Task: estimate the DFT (PBEsol) result for monoclinic Bi1 K1 O6 Zr2 (C2/m) (remark: doubtful: it includes the strain energy of another functional's geometry).
Answer: formation enthalpy -2.58 eV atom⁻¹

Q: What does rev-vdW-DF2 give for trigonal C1 Si1 Sn1 V1 (P3m1)?
A: The formation enthalpy is 0.56 eV atom⁻¹.

Task: estimate the DFT (PBEsol) result for tetragonal Ag1 Bi1 K2 Sb2 (P-4m2).
Answer: formation enthalpy -0.22 eV atom⁻¹

Task: estimate the DFT (LDA) result for hexagonal B1 N2 Sc1 (P-6m2) (remark: doubtful: it includes the strain energy of another functional's geometry).
Answer: formation enthalpy -0.33 eV atom⁻¹

Task: estimate the PET-MAD-S 1.6 (machine-learned potential) result for monoclinic ordered Ta0.5Nb0.5N (Cm).
Answer: formation enthalpy -1.13 eV atom⁻¹

Task: estimate the SevenNet-0 (machine-learned potential) result for Co2Al9 (P21/c).
Answer: formation enthalpy -0.36 eV atom⁻¹
Experimentally, it has a formation enthalpy of -0.31 eV/atom.

Q: What does DFT (PBEsol) give for trigonal Mo3 N4 Nb1 (P-3m1)?
A: The formation enthalpy is -0.78 eV atom⁻¹.

Q: What does DFT (LDA) give for CaMgTe4 (P21/c) (remark: doubtful: it includes the strain energy of another functional's geometry)?
A: The formation enthalpy is -0.76 eV atom⁻¹.